We ran r2SCAN ΔSCF on an O atom (of a hydroxyl; neighbours Ga at 2.00 Å (which has 5 O), In at 2.16 Å (5 O); H at 0.974 Å; 0.97 Å from the defect) at interstitial H (charge -1; as a hydroxyl; nearest metals Ga at 2.5 Å, Ga at 2.7 Å, In at 2.7 Å, Ga at 3.3 Å and Zn at 3.3 Å) in low-density a-InGaZnO4 model with ρ = 5.24 g·cm⁻³ (remark: a learned potential made the glass; metals trap two of the electrons, and in HSE06 such forms are almost never as stable as charge +1; includes a lasting rearrangement of the glass; without the cell's charged background, about 0.2 eV higher per unit of positive charge) and found that its ΔEB(O 1s) with respect to the pristine-film O average is 0.47 eV.